Calculated properties

Compound & Symmetry & Functional & Calculated smallest valence-to-conduction band separation at the same k-point [eV] & Calculated E_gap with SO coupling [eV] & Calculated spin-orbit-corrected direct band-gap energy [eV] \\
\hline
La2PdZrS5 & Cmc21 & HSE06 & 0.22 & 0.24 & 0.24 \\
potassium hexafluorostannate(IV) & P-3m1 & HSE06 & 7.86 & 7.86 & 7.86 \\